Calculated properties

Task: estimate the rev-vdW-DF2 result for a Nb atom occupying an Al lattice site in Ti₃AlC (Pm-3m, no. 221) (25% Nb-doped).
Answer: density of states within about 0.4 eV of the Fermi level 0.793 states/eV per atom

Q: What does HSE06 give for a neutral Pt-site vacancy (11-fold site) in Pt₄Sn (C2/c, no. 15) (30-atom simulation cell)?
A: The density of states within about 0.4 eV of the Fermi level is 0.441 states/eV per atom.

Task: estimate the MN12-L result for Ta₇Ag (Im-3m, no. 229).
Answer: density of states within about 0.4 eV of the Fermi level 1.021 states/eV per atom

Task: estimate the HSEsol result for YPt2Ge (Pnma).
Answer: density of states within about 0.4 eV of the Fermi level 0.280 states/eV per atom

Task: estimate the r²SCAN result for a Cl atom occupying an O lattice site in LaCuO₃ (R-3c, no. 167) (substituted fraction x = 1/24).
Answer: density of states within about 0.4 eV of the Fermi level 0.264 states/eV per atom

Task: estimate the GGA-PBEsol result for a Co atom occupying a Pt lattice site in Fe₃PtNi₄ (I4/mmm, no. 139) (substituted fraction x = 1/4).
Answer: density of states within about 0.4 eV of the Fermi level 0.814 states/eV per atom, spin polarisation near the Fermi level -50.77 %, net spin moment of the cell 46.48 μB and largest spin moment on one atom 2.810 μB

Q: What does GGA-PBEsol give for As substituting for Sb in Mg3Pd4Sb (R-3m) (1 in 4)?
A: The density of states within about 0.4 eV of the Fermi level is 0.327 states/eV per atom.

Q: What does r²SCAN give for a neutral Sn-on-Ge antisite defect (next to 3 Ge and 1 Sn) in Sn₂Ge₃ (I4₁, no. 80) (30-atom simulation cell)?
A: The density of states within about 0.4 eV of the Fermi level is 0.037 states/eV per atom.